{"formula": "NbOCl3·H2O", "sg": "P21/m", "xc": "hybrid DFT (HSE06)", "calculated electronic band gap [eV]": 4.2}
{"formula": "K2CuBi intermetallic", "sg": "Cmcm", "xc": "r2SCAN+rVV10", "calculated electronic band gap [eV]": 1.2}
{"formula": "KGeF3", "sg": "R3m", "xc": "hybrid DFT (HSE06)", "calculated electronic band gap [eV]": 5.5}
{"formula": "ZnAl2O4 spinel", "sg": "Fd-3m", "xc": "hybrid DFT (HSE06)", "calculated electronic band gap [eV]": 6.0}
{"formula": "A15 Mo3Al", "sg": "Pm-3n", "lab value": "band gap 0 eV (A15, a metal, no gap)", "xc": "DFT (r2SCAN)", "calculated electronic band gap [eV]": 0.0}
{"formula": "selenium", "sg": "P-3m1", "lab value": "Se (grey selenium): band gap 1.8 eV (300 K)", "xc": "r2SCAN+D4", "calculated electronic band gap [eV]": 0.4}
{"formula": "WSI4", "sg": "I4", "xc": "hybrid DFT (HSE06)", "calculated electronic band gap [eV]": 1.2}
{"formula": "CdKBS3", "sg": "P1", "xc": "G0W0 with spin-orbit coupling", "calculated electronic band gap [eV]": 3.8}